Calculated properties

Q: What does r2SCAN-D4//ωB97X-D3(BJ) give for gaseous PdOBr (name: bromooxopalladium) (remark: not checked against measurements; a ground state's spin is unsure)?
A: The IP_ad is 10.13 eV.

Q: What does ωB97M-V//ωB97X-D3(BJ) give for gaseous CuH(vtms) (name: hydrido(vinyltrimethylsilane)copper) (remark: not checked against measurements)?
A: The IE_ad (rearranged cation structure) is 7.50 eV, the adiabatic electron affinity is 0.44 eV and the anion VDE is 0.78 eV.

Task: estimate the CCSD(T)//ωB97X-D3(BJ) result for gaseous hmds (name: bis(trimethylsilyl)aminyl radical) (remark: not checked against measurements).
Answer: IE_ad (rearranged cation structure) 5.62 eV, VEA 2.16 eV and anion VDE 3.24 eV

Task: estimate the r2SCAN-D4//ωB97X-D3(BJ) result for gaseous AsFBr2 (name: dibromofluoroarsine) (remark: not checked against measurements).
Answer: IP_ad 10.13 eV, VEA 0.41 eV, adiabatic electron affinity 1.92 eV and anion VDE 3.61 eV

Task: estimate the B2GP-PLYP-D3(BJ)//ωB97X-D3(BJ) result for gaseous ZnMe2 (name: dimethylzinc) (remark: not checked against measurements).
Answer: IP_ad 8.92 eV

Q: What does B2GP-PLYP-D3(BJ)//ωB97X-D3(BJ) give for gaseous VH4 (name: vanadium tetrahydride) (remark: not checked against measurements; spin-contaminated)?
A: The IE_ad (rearranged cation structure) is 6.43 eV and the anion VDE is 2.77 eV.

Task: estimate the r2SCAN-D4//ωB97X-D3(BJ) result for gaseous SnCl3(NEtMe) (name: trichloro(ethylmethylamido)tin) (remark: not checked against measurements; the ion is at best metastable).
Answer: IP_ad 7.96 eV

Q: What does B2GP-PLYP-D3(BJ)//ωB97X-D3(BJ) give for gaseous TaCl5(PH3) (name: pentachloro(phosphine)tantalum) (remark: not checked against measurements; DFT may falsely share the charge between the ion's pieces)?
A: The ionization energy (adiabatic, cation in loosely held pieces) is 9.43 eV.

Q: What does ωB97M-V//ωB97X-D3(BJ) give for gaseous TaCl3(StBu) (name: (tert-butanethiolato)trichlorotantalum) (remark: not checked against measurements)?
A: The IP_ad is 6.80 eV.

Q: What does ωB97M-V//ωB97X-D3(BJ) give for gaseous CF3CFC(O)CF3 (remark: not checked against measurements)?
A: The IE_ad (rearranged cation structure) is 10.08 eV.

Task: estimate the ωB97M-V//ωB97X-D3(BJ) result for gaseous MoO(NEt2) (name: (diethylamido)oxomolybdenum) (remark: not checked against measurements).
Answer: IE_ad (rearranged cation structure) 6.64 eV

Task: estimate the ωB97M-V//ωB97X-D3(BJ) result for gaseous (CH3)2NCH2C(CH3)2 (remark: not checked against measurements).
Answer: IE_ad (rearranged cation structure) 5.41 eV